wurtzite AlN (space group P63mc), C substituting for N, 1 in 18 by DFT-LDA => calculated widest gap near the Fermi level 3.692 eV, calculated gap between filled and empty levels 0.000 eV [measured: undoped AlN (2H, P63mc): band gap 6.2 eV (300 K)]
La10Sn6ICl (space group P-31m) by r2SCAN meta-GGA => density 6.497 g/cm³, mean distance to the nearest neighbour 3.275 Å, lattice constant a 9.723 Å, lattice constant c 7.067 Å, mean distance from I to its 8 nearest neighbours 3.291 Å, mean distance from Cl to its 8 nearest neighbours 3.215 Å
Sr2ZnWO6 (space group P21/c), (010) surface, 8.4 Å film by CHGNet 0.3.0 (machine-learned potential) => surface energy 0.90 J/m²
zirconium oxide, (001)-cut slab, about 8 Å thick, with Ge for the outermost Zr by DFT (PBEsol) => electron affinity 4.45 eV
Y2Sc6AlInN10 (space group Pm) by DFT (PBEsol) => density 5.194 g/cm³, mean distance to the nearest neighbour 2.229 Å, lattice constant a 5.576 Å, lattice constant b 3.220 Å, lattice constant c 13.12 Å, β of the conventional cell 97.99 °
Cu3Al2 (space group C2/m), (001) surface, 12.9 Å film by DFT (PBEsol) (remark: doubtful: it includes the strain energy of another functional's geometry) => surface energy 1.92 J/m²
HfSSe (space group Cm), nanosheet, 1 layer by r2SCAN+D3(BJ) => mean distance to the nearest neighbour 2.576 Å, height between the outermost atoms 3.214 Å, lattice constant a 3.691 Å, lattice constant b 19.14 Å
TaWMo (space group Fmm2), (010) surface, 4.5 Å film by DFT (PBEsol) => surface energy 3.08 J/m²
NbV, (100) film, about 8 Å thick, with Ta for the outermost V by DFT-LDA (remark: doubtful) => density of states within about 0.2 eV of the Fermi level 1.115 states/eV per atom
TiHfZrNbO8 (space group Pmmm) by revPBE => net moment 0.05 μB per atom
hcp elemental silver (space group P63/mmc), (0001) surface plane, 7.1 Å film by DFT (PBEsol) (remark: doubtful: the k-mesh, or the interpolation on it, may be too coarse) => work function 4.59 eV [measured: Ag (Fm-3m): work function 4.74 eV]
hafnium orthosilicate (space group Cmmm), (010) surface plane, 6.5 Å film by DFT-LDA => mean distance to the nearest neighbour 1.814 Å, distance between the film's outermost nuclei 5.816 Å, shortest distance between two atoms 1.713 Å
GeSiO4 (space group P21), (001) surface plane, 7.0 Å film by r2SCAN meta-GGA => mean distance to the nearest neighbour 1.622 Å, distance between the film's outermost nuclei 6.411 Å, shortest distance between two atoms 1.613 Å
Sc3InN4 (space group I4/mmm), (100) surface plane, 11.3 Å film by DFT (PBEsol) => electron affinity 2.84 eV
Hf9Si9C16P2 (space group Cm), middle pair by SevenNet-l3i5 (machine-learned potential) => interaction energy of the pair (negative for attraction) 2.509 eV
MnNbAs2, (10-10)-cut slab, about 9 Å thick, with Sn for the outermost As by DFT (PBE) => mean distance to the nearest neighbour 2.541 Å, height between the outermost atoms 9.222 Å, distance from a replaced site to the nearest atom of the rest of the film 2.743 Å
Ga2PAs (space group P3m1), (11-20) surface plane, 5.9 Å film by HSE06@PBE => calculated band gap 1.52 eV [measured: bulk GaP0.5As0.5 (alloy, F-43m): band gap 2.05 eV]
CoPdGe (space group P4/nmm), (100) surface plane, 5.4 Å film by DFT (PBEsol) => surface energy 1.85 J/m²
Co3Fe (space group Pm-3m) by DFT (PBE) => density of states within about 0.2 eV of the Fermi level 1.058 states/eV per atom, spin polarisation near the Fermi level -53.91 %, largest spin moment on one atom 2.526 μB
InGa4As5 (space group Imm2) by DFT-LDA => energy of formation -0.30 eV per atom
SnPbSi2O8 (space group Pm) by MACE-MPA-0 (machine-learned potential) => volume 10.7 Å³ per atom
Pb5SSe4 (space group I4/mmm) by DFT (PBEsol) => volume 27.8 Å³ per atom
BeNi (space group Pm-3m), (110) surface, 9.1 Å film by DFT (PBEsol) => surface energy 2.61 J/m²
W2MoS4Se2 (space group Cm) by PET-OMat-S+D3(BJ) (machine-learned potential) => bulk modulus 56 GPa